Calculated properties

amorphous InGaZnO4, Ga atom (bonded to 4 O; 2.59 Å from the defect) at interstitial H (charge -1; as a hydroxyl; nearest metals Zn at 2.3 Å, Ga at 2.3 Å, Ga at 2.5 Å, Ga at 2.6 Å and Zn at 2.9 Å); r²SCAN (remark: not checked against measurements; a learned potential made the glass; it may ionize in a larger cell; metals trap two of the electrons, and in HSE06 such forms are almost never as stable as charge +1; without the cell's charged background, about 0.2 eV higher per unit of positive charge; with the core hole its sign may differ); Ga 1s binding energy shift in the initial-state approximation, relative to the Ga mean in the pristine film: -0.06 eV; initial-state Ga 1s core-level binding energy shift relative to the same atom in the defect-free structure: -0.03 eV
amorphous Ga-Zn-O with Ga:Zn = 2:1, Ga atom (neighbours O at 1.87, 1.87, 1.98 and 2.12 Å; H at 1.73 Å; nearest metal Zn at 3.02 Å; 1.63 Å from the defect) at an O vacancy holding two H (charge +2; as one H on metal and a hydroxyl; the missing O was bonded to 3 Ga; nearest metals Ga at 1.6 Å, Ga at 2.0 Å, Ga at 2.3 Å, Zn at 3.1 Å and Ga at 3.2 Å); r²SCAN (remark: not checked against measurements; a learned potential made the glass; without the cell's charged background, about 0.2 eV higher per unit of positive charge; with the core hole its sign may differ); Ga 1s binding energy shift in the initial-state approximation, relative to the Ga mean in the pristine film: 0.97 eV; initial-state Ga 1s core-level binding energy shift relative to the same atom in the defect-free structure: 1.17 eV
a-InGaZnO (In:Ga:Zn = 1:4:1), Ga atom (bonded to 4 O; 3.89 Å from the defect) at interstitial H (charge +1; as a hydroxyl; nearest metals Ga at 2.4 Å, Ga at 2.5 Å, Ga at 2.6 Å, Ga at 2.6 Å and In at 2.7 Å); r²SCAN (remark: not checked against measurements; a learned potential made the glass; without the cell's charged background, about 0.2 eV higher per unit of positive charge; with the core hole its sign may differ); Ga 1s binding energy shift in the initial-state approximation, relative to the Ga mean in the pristine film: 0.28 eV; initial-state Ga 1s core-level binding energy shift relative to the same atom in the defect-free structure: 0.03 eV
amorphous In-Ga-O with In:Ga = 1:1, Ga atom (bonded to 5 O; 2.86 Å from the defect) at interstitial H (charge -1; as H on metal; nearest metals In at 1.8 Å, Ga at 2.3 Å, Ga at 2.9 Å, In at 3.0 Å and Ga at 3.2 Å); r²SCAN (remark: not checked against measurements; a learned potential made the glass; usually not the lowest form at this charge; without the cell's charged background, about 0.2 eV higher per unit of positive charge; with the core hole its sign may differ); Ga 1s binding energy shift in the initial-state approximation, relative to the Ga mean in the pristine film: -0.33 eV; initial-state Ga 1s core-level binding energy shift relative to the same atom in the defect-free structure: -0.03 eV
a-InGaZnO (In:Ga:Zn = 1:1:2), Ga atom (bonded to 4 O; 2.93 Å from the defect) at an O vacancy holding one H (charge +1; as H on metal; the missing O was bonded to 1 In, 1 Ga and 2 Zn; nearest metals Zn at 1.9 Å, Zn at 1.9 Å, In at 2.3 Å, Ga at 2.9 Å and Ga at 3.6 Å); r²SCAN (remark: not checked against measurements; a learned potential made the glass; without the cell's charged background, about 0.2 eV higher per unit of positive charge; with the core hole its sign may differ); Ga 1s binding energy shift in the initial-state approximation, relative to the Ga mean in the pristine film: -0.02 eV; initial-state Ga 1s core-level binding energy shift relative to the same atom in the defect-free structure: 0.41 eV
a-InGaZnO (In:Ga:Zn = 2:1:1), Ga atom (bonded to 4 O; 2.80 Å from the defect) at an O vacancy holding two H (charge +2; as one H on metal and a hydroxyl; the missing O was bonded to 2 In and 2 Zn; nearest metals Zn at 1.9 Å, In at 2.2 Å, In at 2.2 Å, Zn at 2.6 Å and Zn at 3.5 Å); r²SCAN (remark: not checked against measurements; a learned potential made the glass; without the cell's charged background, about 0.2 eV higher per unit of positive charge; with the core hole its sign may differ); Ga 1s binding energy shift in the initial-state approximation, relative to the Ga mean in the pristine film: 0.28 eV; initial-state Ga 1s core-level binding energy shift relative to the same atom in the defect-free structure: 0.03 eV
amorphous In-Ga-Zn oxide (In:Ga:Zn = 1:3:2), Ga atom (bonded to 4 O; 3.68 Å from the defect) at interstitial H (charge -1; as H on metal; nearest metals Ga at 1.6 Å, Ga at 2.4 Å, Zn at 2.4 Å, Ga at 2.8 Å and Zn at 2.9 Å); r²SCAN (remark: not checked against measurements; a learned potential made the glass; usually not the lowest form at this charge; includes a lasting rearrangement of the glass; without the cell's charged background, about 0.2 eV higher per unit of positive charge; with the core hole its sign may differ); Ga 1s binding energy shift in the initial-state approximation, relative to the Ga mean in the pristine film: 0.04 eV; initial-state Ga 1s core-level binding energy shift relative to the same atom in the defect-free structure: -0.07 eV
a-Ga2O3, Ga atom (bonded to 4 O; 2.69 Å from the defect) at an O vacancy (charge +2; the missing O was bonded to 3 Ga; nearest metals Ga at 2.1 Å, Ga at 2.1 Å, Ga at 2.3 Å, Ga at 2.7 Å and Ga at 3.1 Å); r²SCAN (remark: not checked against measurements; a learned potential made the glass; without the cell's charged background, about 0.2 eV higher per unit of positive charge; with the core hole its sign may differ); Ga 1s binding energy shift in the initial-state approximation, relative to the Ga mean in the pristine film: -0.03 eV; initial-state Ga 1s core-level binding energy shift relative to the same atom in the defect-free structure: 0.42 eV
amorphous In-Ga oxide (In:Ga = 2:1), Ga atom (bonded to 5 O; 3.89 Å from the defect) at an O vacancy holding one H (charge +1; as H on metal; the missing O was bonded to 2 In and 1 Ga; nearest metals In at 2.0 Å, In at 2.1 Å, Ga at 2.8 Å, In at 3.1 Å and Ga at 3.2 Å); r²SCAN (remark: not checked against measurements; a learned potential made the glass; includes a lasting rearrangement of the glass; without the cell's charged background, about 0.2 eV higher per unit of positive charge; with the core hole its sign may differ); Ga 1s binding energy shift in the initial-state approximation, relative to the Ga mean in the pristine film: -0.33 eV; initial-state Ga 1s core-level binding energy shift relative to the same atom in the defect-free structure: 0.02 eV
a-InGaZnO (In:Ga:Zn = 2:2:1), Ga atom (bonded to 5 O; 3.83 Å from the defect) at interstitial H (charge +1; as a hydroxyl; nearest metals Ga at 2.3 Å, Ga at 2.4 Å, Ga at 2.6 Å, Zn at 2.7 Å and In at 2.7 Å); r²SCAN (remark: not checked against measurements; a learned potential made the glass; without the cell's charged background, about 0.2 eV higher per unit of positive charge; with the core hole its sign may differ); Ga 1s binding energy shift in the initial-state approximation, relative to the Ga mean in the pristine film: -0.11 eV; initial-state Ga 1s core-level binding energy shift relative to the same atom in the defect-free structure: 0.02 eV
amorphous In-Ga-O with In:Ga = 1:2, Ga atom (bonded to 4 O; 1.74 Å from the defect) at an O vacancy (charge +2; the missing O was bonded to 1 In and 2 Ga; nearest metals Ga at 1.7 Å, Ga at 1.9 Å, In at 2.2 Å, In at 3.2 Å and Ga at 3.5 Å); r²SCAN (remark: not checked against measurements; a learned potential made the glass; without the cell's charged background, about 0.2 eV higher per unit of positive charge; with the core hole its sign may differ); Ga 1s binding energy shift in the initial-state approximation, relative to the Ga mean in the pristine film: 0.01 eV; initial-state Ga 1s core-level binding energy shift relative to the same atom in the defect-free structure: 0.15 eV
amorphous Ga-Zn-O with Ga:Zn = 5:1, Ga atom (bonded to 5 O; 3.30 Å from the defect) at an O vacancy holding two H (charge 0; as two H on metals; the missing O was bonded to 2 Ga and 2 Zn; nearest metals Zn at 1.8 Å, Ga at 2.0 Å, Ga at 2.1 Å, Zn at 2.3 Å and Ga at 3.3 Å); r²SCAN (remark: not checked against measurements; a learned potential made the glass; with the core hole its sign may differ); Ga 1s binding energy shift in the initial-state approximation, relative to the Ga mean in the pristine film: -0.08 eV; initial-state Ga 1s core-level binding energy shift relative to the same atom in the defect-free structure: 0.17 eV